formula, space group, system, method, result
CdBe3S2Se2, R3m, at the lattice parameters of Be3ZnS2Se2, DFT (r2SCAN), computed Eg 1.53 eV
BAlAs2, Pmm2, -1.5% (001) biaxial strain, hybrid DFT (HSE06), wavenumber of the lowest-lying optical phonon at the Brillouin zone centre (negative if imaginary) 70.01 cm-1